{"compound": "ZrTiSi4", "space_group": "Amm2", "system": "neutral Si vacancy (site 3 of 4), 54-atom cell", "method": "r2SCAN", "density of states N(E) averaged over approximately E_F ± 0.4 eV [states/eV per atom]": 0.248}
{"compound": "NbMo3Se8", "space_group": "Pmm2", "system": "Te(Se) center (site 3 of 4), 1 of 16 replaced", "method": "GFN1-xTB (tight binding)", "density of states N(E) averaged over approximately E_F ± 0.4 eV [states/eV per atom]": 0.320}